First-principles data

| compound | symmetry | case | method | result |
|---|---|---|---|---|
| Sr2PtPd3 | R-3m, #166 | neutral vacant Pt site (Va(Pt)), 24-atom cell, from the pure elements | PET-OMAD-S (machine-learned potential) | E_f 2.11 eV |
| La2Pt6Zn(0001) | P-3m1, #164 | 18.2 Å film | PBEsol | E_vac − EF 4.97 eV |